Computed values

SevenNet-l3i5 (machine-learned potential) run on trigonal TiSn2PtSe8 (P3m1, trigonal), neutral v_Sn (site 2 of 2), pure-element reservoirs, 36-atom supercell (remark: doubtful: it includes the strain energy of another functional's geometry) finished: energy of formation = 3.14 eV
rVV10 run on trigonal HfZrPtS6 (P3m1, trigonal), neutral v_S (site 1 of 6), pure-element reservoirs, 36-atom supercell finished: energy of formation = 4.23 eV
rVV10 run on monoclinic Sc2BiSbTe6 (Cm, monoclinic), neutral v_Te (site 4 of 6), pure-element reservoirs, 30-atom supercell finished: energy of formation = 2.53 eV
r2SCAN run on tetragonal Ta2CuAl5 (P4/mmm, tetragonal), neutral v_Ta (next to 12 Al), pure-element reservoirs, 32-atom supercell finished: energy of formation = 1.14 eV
MACE-MPA-0 (machine-learned potential) run on rhombohedral ordered ZnSe0.5Te0.5 (R3m, rhombohedral), neutral v_Zn (site 2 of 8), pure-element reservoirs, 48-atom supercell finished: energy of formation = 2.15 eV
HSE06 run on ScRhGa5 (P4/mmm), neutral Ga vacancy (12-fold site), 28-atom cell, from the pure elements (remark: doubtful: it includes the strain energy of another functional's geometry) finished: energy of formation = 1.29 eV
r2SCAN run on tetragonal Sr2GeO4 (I4/mmm, tetragonal), neutral v_O (next to 2 Ge), pure-element reservoirs, 35-atom supercell finished: energy of formation = 5.06 eV
r2SCAN run on Zr2TiC2 (C2/m), neutral C vacancy (next to 1 Ti and 5 Zr), 30-atom cell, from the pure elements finished: energy of formation = 2.49 eV
r2SCAN+SOC run on monoclinic Au8Cu4Bi (C2/m, monoclinic), neutral Bi_Au (site 2 of 4), pure-element reservoirs, 26-atom supercell (remark: doubtful: it includes the strain energy of another functional's geometry) finished: energy of formation = 0.55 eV
PET-OMAD-S (machine-learned potential) run on tetragonal Mg2Sc2Pd (I4/mmm, tetragonal), neutral Mg_Pd, pure-element reservoirs, 25-atom supercell finished: energy of formation = 1.80 eV
PET-MAD-S 1.6 (machine-learned potential) run on MgPtAl (Pnma), neutral Al interstitial, 24-atom cell, from the pure elements finished: energy of formation = 1.77 eV
r2SCAN+rVV10 run on SrNi3Si2 (P63/mmc), neutral Sr vacancy, 36-atom cell, from the pure elements finished: energy of formation = 3.46 eV